Simulation summary

According to DFT (LDA), a sheet of SnSSe (space group P-3m1) (2 layers) has a computed smallest direct gap of 1.198 eV.